Computed values

r²SCAN predicts that La2NbO5 (C2/m) has a net spin moment of 0.00 Bohr magnetons per atom.